KLiSeO₄ in F4̄3m was studied in LAK, where its formation energy equals -1.5 eV/atom.
CuGe₂Bi₃ in Imm2 was studied in r²SCAN, where its formation energy equals 0.2 eV/atom.
Within vdW-DF3-opt1, Y₃RhZn₂ in P4/mmm is found to have a formation energy of -0.6 eV/atom.
Within AM05, NaSnAlF6 in P1 (remark: doubtful: it includes the strain energy of another functional's geometry) is found to have a formation energy of -2.8 eV/atom.
Li2Ba2SbAs in P-6m2 was studied in r²SCAN, where its formation energy equals -1.2 eV/atom.
Within PET-MAD-S 1.6 (machine-learned potential), RaSnCl₆ in R3̄ is found to have a formation energy of -1.8 eV/atom.
Within r²SCAN, LaAu₂In₂ in I4/mmm is found to have a formation energy of -0.7 eV/atom.
In2Ga3N3Bi2 in R3m was studied in HSE06, where its formation energy equals 0.0 eV/atom.
Within r²SCAN, ZnGa₂S₂Te₂ in C2 is found to have a formation energy of -0.6 eV/atom.
LaRu₂GeSi in I4mm was studied in PET-OMat-S (machine-learned potential), where its formation energy equals -0.8 eV/atom.
Hf₄C₂AsSe in P6̄m2 was studied in r2SCAN+SOC, where its formation energy equals -1.2 eV/atom.
Mn₃Pb in Cmcm was studied in LDA (remark: doubtful: it includes the strain energy of another functional's geometry), where its formation energy equals 0.5 eV/atom.